First-principles data

Q: What does r²SCAN+rVV10 give for a neutral O vacancy (site 3 of 3) in CrO3 (Ama2) (32-atom cell)?
A: The average outward relaxation of the first-neighbor shell around the defect is -0.482 Å and the largest displacement of a host atom is 1.911 Å.

Q: What does rVV10 give for the (100) facet of tetragonal WGe2 (I4/mmm, #139) (8.3-Å-thick slab) (remark: doubtful: it includes the strain energy of another functional's geometry)?
A: The surface energy γ is 1.90 J/m2.

Q: What does GGA-PBE give for the (11-20) facet of trigonal ZnSiN2 (P3m1, #156) (6.1-Å-thick slab) (remark: doubtful: it includes the strain energy of another functional's geometry)?
A: The surface energy γ is 0.96 J/m2.

Q: What does GGA-PBEsol give for trigonal InAlNSb (P3m1, #156)?
A: The N(E) within ~0.2 eV of EF is 0.241 states/eV per atom.

Q: What does GGA-PBE give for cubic ordered Ba0.5Sr0.5ZrO3 (Fm-3m, #225)?
A: The shear modulus (VRH average) is 91.49 GPa, the Young's modulus (Voigt–Reuss–Hill average) is 228.4 GPa, the ω_max(Γ) of the simulation cell is 792.6 1/cm, the polycrystalline Poisson's ratio ν (Hill average) is 0.248, the longitudinal wave velocity of the polycrystalline aggregate is 6.977 km/s and the speed of sound (shear waves, polycrystal) is 4.036 km/s.

Q: What does vdW-DF-cx give for orthorhombic AlInGaPSb2 (C2221, #20)?
A: The heat of formation is -0.15 eV/atom.

Task: estimate the PBEsol+D3(BJ) result for F replacing O (site 2 of 8) in monoclinic ordered Mg0.375Zn0.625O (Pm, #6) (1 in every 16 substituted).
Answer: calculated max. energy gap near EF 1.398 eV and calculated gap between the highest occupied and lowest unoccupied levels 0.000 eV

Task: estimate the LAK result for P replacing C (site 1 of 2) in trigonal Si2CGe (P3m1, #156) (1 in every 8 substituted) (remark: doubtful: it includes the strain energy of another functional's geometry).
Answer: substitution energy -0.56 eV